Formula  Symmetry  Functional  Result  lab value
Y$_{2}$S$_{3}$ (yttrium sesquisulfide)  No. 70  r2SCAN  mass density 3.49 g/cm^3; decomposition energy ΔE$_{d}$ (compound minus competing phases) 14 meV/atom; cohesive energy 5.82 eV atom⁻¹  Y2S3 (P21/m): cohesive energy = 5.91 eV per atom (heats of formation); Y2S3 (monoclinic, P21/m): density = 3.87 g/cm³ (theoretical density)
MoIn$_{7}$Ga$_{8}$Sb$_{16}$  No. 121  r2SCAN+rVV10  mass density 5.67 g/cm^3; decomposition energy ΔE$_{d}$ (compound minus competing phases) 93 meV/atom; cohesive energy 3.02 eV atom⁻¹  -
Rb$_{2}$HfSe$_{3}$  No. 15  r2SCAN+rVV10  mass density 4.84 g/cm^3; decomposition energy ΔE$_{d}$ (compound minus competing phases) -56 meV/atom; cohesive energy 4.31 eV atom⁻¹  -
A15 Nb$_{3}$Si  -  LDA  mass density 8.02 g/cm^3; decomposition energy ΔE$_{d}$ (compound minus competing phases) 71 meV/atom; electronic density of states at the Fermi level N(E$_{F}$) 1.30 per eV per atom  Nb3Si (Ti3P type, P42/n): density = 7.53 g/cm³
PuIn$_{7}$  No. 225  r2SCAN  mass density 8.41 g/cm^3; cohesive energy 2.69 eV atom⁻¹; electronic density of states at the Fermi level N(E$_{F}$) 0.55 per eV per atom  -
Ti2S  Pnnm  r2SCAN  mass density 4.84 g/cm^3; decomposition energy ΔE$_{d}$ (compound minus competing phases) -46 meV/atom; cohesive energy 5.32 eV atom⁻¹; electronic density of states at the Fermi level N(E$_{F}$) 0.62 per eV per atom  density = 4.8 g/cm³
cubic LaTiO3  Pm-3m  r2SCAN  mass density 6.40 g/cm^3; decomposition energy ΔE$_{d}$ (compound minus competing phases) 43 meV/atom; cohesive energy 6.90 eV atom⁻¹; electronic density of states at the Fermi level N(E$_{F}$) 0.41 per eV per atom  -
B2 ScCu  Pm-3m  r2SCAN  mass density 5.32 g/cm^3; decomposition energy ΔE$_{d}$ (compound minus competing phases) -36 meV/atom; cohesive energy 4.23 eV atom⁻¹; electronic density of states at the Fermi level N(E$_{F}$) 0.62 per eV per atom  -
WMn$_{16}$Rh$_{15}$Si$_{16}$  No. 8  r2SCAN  mass density 7.58 g/cm^3; decomposition energy ΔE$_{d}$ (compound minus competing phases) 31 meV/atom; cohesive energy 5.16 eV atom⁻¹; electronic density of states at the Fermi level N(E$_{F}$) 0.30 per eV per atom  -
LaNdTe$_{3}$  No. 62  r2SCAN+rVV10  mass density 6.64 g/cm^3; decomposition energy ΔE$_{d}$ (compound minus competing phases) -7 meV/atom  -
Y$_{2}$MnCo$_{2}$  No. 71  r2SCAN  mass density 6.18 g/cm^3; decomposition energy ΔE$_{d}$ (compound minus competing phases) 57 meV/atom; cohesive energy 4.27 eV atom⁻¹; electronic density of states at the Fermi level N(E$_{F}$) 0.50 per eV per atom  -
CrSnAsO$_{6}$  No. 149  r2SCAN+U  mass density 6.17 g/cm^3; decomposition energy ΔE$_{d}$ (compound minus competing phases) 29 meV/atom  -